Computed values

Q: What does r2SCAN, from the optical spectrum give for pyrochlore Ir2Bi2O7?
A: The free-carrier plasma energy is 2.72 eV.

Q: What does r2SCAN, from the optical spectrum give for tetragonal Cr2La3N6 in I4/mmm?
A: The free-carrier plasma energy is 2.68 eV.

Task: estimate the r2SCAN, from the optical spectrum result for Y4SnTe3 in Cmmm.
Answer: free-carrier plasma energy 4.16 eV

Task: estimate the r2SCAN, from the optical spectrum result for orthorhombic Zr2MgN3 in Immm.
Answer: free-carrier plasma energy 5.06 eV

Task: estimate the r2SCAN+rVV10, from the optical spectrum result for Ho2FeAl3 in R-3m.
Answer: free-carrier plasma energy 4.01 eV

Task: estimate the r2SCAN, from the optical spectrum result for β-Cu3Ti.
Answer: free-carrier plasma energy 3.82 eV

Task: estimate the r2SCAN, from the optical spectrum result for rhombohedral Ru2Ba3O9 in R-3m (wavelength: 633, thickness: 10).
Answer: free-carrier plasma energy 0.90 eV

Task: estimate the r2SCAN, from the optical spectrum result for PtGaGe in F-43m.
Answer: free-carrier plasma energy 6.96 eV